DFT results

Compound & System & Method & Remark & Activation barrier (from the adsorbed state) [eV] & Transition-state energy (relative to the separated reactants) [eV] \\
\hline
H-passivated Si(100)-2×1 with each dimer atom bonded to one H & reaction RuCp2 → Ru(C5H5)* + C5H5* (with further changes of bonds, opening one of the surface's Si-Si bonds; RuCp2 = bis(cyclopentadienyl)ruthenium), 1.18 nm² supercell & rev-vdW-DF2//r2SCAN+rVV10 & r2SCAN+rVV10 missed its lab check on barriers; a higher saddle may lie on the way; other bonds change too; the saddle covers only part of the step & 2.36 & 1.83 \\